Simulation summary

r2SCAN predicts that the (001) surface of CaLaAl3O7 (P21, #4) (O termination above LaAlO, from the bulk band edges) has an ionization potential of 7.1 eV.

r2SCAN+rVV10 predicts that the (010) surface of Ba3GaS4Br (Pnma, #62) (Ba termination above S, from the bulk band edges) has an ionization potential of 4.1 eV.

HSE06 gives the (010) surface of Sc(NH3)Br3 (P-1, #2) (Br termination above Br and H, from the bulk band edges) an ionization potential of 8.0 eV.

HSE06 predicts that the (001) surface of CsBa2Cr2F11 (I4/mmm, #139) (Cr termination above 4 F, from the bulk band edges) has an ionization potential of 7.8 eV.

r2SCAN+rVV10 gives the (010) surface of HgCd2Te2Se (Cmc21) (ending in HgTe2Se over 2 Cd, from the bulk band edges) an ionization potential of 5.5 eV.

HSE06 gives the (10-1) surface of PbTi2O6 (C2/m) (ending in O over O and Ti, from the bulk band edges) an ionization potential of 8.2 eV.

HSE06 predicts that the (001) surface of C4H4BrCsN2O3 (P21/c) (ending in H over O, from the bulk band edges) has an ionization potential of 6.3 eV.

HSE06 gives the (10-1) surface of Lu6Ge4O17 (P2/c) (ending in O (out of LuO3) over O, Ge, Lu, 2 O, LuO2 (out of LuO3) and LuO, from the bulk band edges) an ionization potential of 8.1 eV.

r2SCAN predicts that the (001) surface of ordered Cd0.5Zn0.5S (I-42d, #122) (Zn (out of CdZn) termination above 2 S, from the bulk band edges) has an ionization potential of 6.0 eV.

r2SCAN predicts that the (110) surface of BaPO3F (P21/c, #14) (F termination above O and O, from the bulk band edges) has an ionization potential of 7.2 eV.

r2SCAN+rVV10 predicts that the (001) surface of lecontite (NH4NaSO4·2H2O) (H termination above H and 2 O, from the bulk band edges) has an ionization potential of 7.0 eV.

HSE06 predicts that the (331) surface of Rb2SiF6 (Fm-3m, #225) (2 F termination above Rb, from the bulk band edges) has an ionization potential of 9.9 eV.